{"compound": "Mg₅SrGe₂O", "space_group": "Cm", "method": "PBEsol", "ρ [g/cm^3]": 3.463, "average nearest-neighbour interatomic distance [Å]": 2.324, "length of lattice vector a [Å]": 11.21, "unit-cell edge length b [Å]": 6.142, "c lattice constant [Å]": 5.206, "lattice parameter β (conventional cell) [deg]": 97.62}
{"compound": "SnCd₂PbSe₄", "space_group": "Fmmm", "method": "r2SCAN", "ρ [g/cm^3]": 7.005, "average nearest-neighbour interatomic distance [Å]": 2.883, "length of lattice vector a [Å]": 8.358, "unit-cell edge length b [Å]": 11.79, "c lattice constant [Å]": 16.67}
{"compound": "SnSiSe", "space_group": "P4/nmm", "method": "PBEsol", "ρ [g/cm^3]": 5.779, "average nearest-neighbour interatomic distance [Å]": 2.725, "length of lattice vector a [Å]": 3.581, "c lattice constant [Å]": 10.12, "average nearest-neighbor distance at the 9-coordinate Sn site [Å]": 3.013}
{"compound": "WCo2Cu", "space_group": "I4/mmm", "method": "PBEsol", "ρ [g/cm^3]": 13.12, "average nearest-neighbour interatomic distance [Å]": 2.508, "length of lattice vector a [Å]": 3.688, "c lattice constant [Å]": 6.796, "average nearest-neighbor distance at the 12-coordinate W site [Å]": 2.541}
{"compound": "corundum-type In₂O₃", "method": "PBEsol", "ρ [g/cm^3]": 7.209, "average nearest-neighbour interatomic distance [Å]": 2.133, "length of lattice vector a [Å]": 5.518, "c lattice constant [Å]": 14.55, "average nearest-neighbor distance at the 6-coordinate In site [Å]": 2.197, "experiment": "density 7.31 g/cm³ (corundum type, calculated from cell), a = 5.478, c = 14.51 Å (rhombohedral)"}
{"compound": "CaGe₂S₃", "space_group": "I4/mmm", "method": "HSE06", "ρ [g/cm^3]": 3.701, "average nearest-neighbour interatomic distance [Å]": 2.658, "length of lattice vector a [Å]": 3.893, "c lattice constant [Å]": 16.67, "average nearest-neighbor distance at the 6-coordinate Ge site [Å]": 2.746}
{"compound": "Sn₂GeS₃", "space_group": "C2/c", "method": "r2SCAN", "ρ [g/cm^3]": 4.851, "average nearest-neighbour interatomic distance [Å]": 2.677, "length of lattice vector a [Å]": 7.077, "unit-cell edge length b [Å]": 11.96, "c lattice constant [Å]": 6.933, "lattice parameter β (conventional cell) [deg]": 108.5}
{"compound": "YS", "space_group": "P6₃/mmc", "system": "initially wurtzite", "method": "r2SCAN", "ρ [g/cm^3]": 3.912, "average nearest-neighbour interatomic distance [Å]": 2.688, "length of lattice vector a [Å]": 4.656, "c lattice constant [Å]": 5.471, "minimum Y–neighbor distance d_min [Å]": 2.688, "experiment": "YS (Fm-3m): density 4.83 g/cm³"}
{"compound": "CSe₂", "space_group": "P4₂/mnm", "system": "external pressure of 6 GPa", "method": "r²SCAN+D3(BJ)", "ρ [g/cm^3]": 4.356, "average nearest-neighbour interatomic distance [Å]": 1.683, "minimum first-shell distance around C [Å]": 1.683, "longest C–neighbour distance in the first coordination sphere [Å]": 1.683, "relative change in volume ΔV/V0 [%]": -30.32}
{"compound": "Cu₂ZnMgN", "space_group": "P4/mmm", "method": "r2SCAN", "ρ [g/cm^3]": 5.648, "average nearest-neighbour interatomic distance [Å]": 2.155, "length of lattice vector a [Å]": 3.837, "c lattice constant [Å]": 4.609, "average nearest-neighbor distance at the 2-coordinate Zn site [Å]": 2.305}
{"compound": "TaScBa₂O₆", "space_group": "P4/mmm", "method": "r2SCAN", "ρ [g/cm^3]": 7.042, "average nearest-neighbour interatomic distance [Å]": 2.173, "length of lattice vector a [Å]": 4.108, "c lattice constant [Å]": 8.335, "average nearest-neighbor distance at the 6-coordinate Sc site [Å]": 2.109}
{"compound": "Cu₃Cr", "space_group": "Pmmn", "method": "PBEsol", "remark": "not the ground state", "ρ [g/cm^3]": 8.383, "average nearest-neighbour interatomic distance [Å]": 2.529, "length of lattice vector a [Å]": 4.218, "unit-cell edge length b [Å]": 5.134, "c lattice constant [Å]": 4.439, "average nearest-neighbor distance at the 12-coordinate Cu site [Å]": 2.570}